Crystal, Space group, Case, Theory, Remark, Result
YBS3O12, C2/c, "Zr_Y defect, optimal growth conditions for forming the defect", r²SCAN with HSE06 band edges, -, formation energy E_f of the defect with charge +1 for a Fermi level at the top of the valence band -2.17 eV; formation energy E_f of the defect with charge 0 for a Fermi level at the top of the valence band 2.38 eV; formation energy E_f of the defect with charge -1 for a Fermi level at the top of the valence band 9.79 eV
Y2ScN3, Immm, "V_Y defect, optimal growth conditions for forming the defect", r²SCAN with HSE06 band edges, "By its imaginary polar vibration the perfect crystal would distort at 0 K, and these numbers are for the undistorted form", formation energy E_f of the defect with charge +3 for a Fermi level at the top of the valence band 4.52 eV; formation energy E_f of the defect with charge -2 for a Fermi level at the top of the valence band 7.51 eV; formation energy E_f of the defect with charge -3 for a Fermi level at the top of the valence band 7.64 eV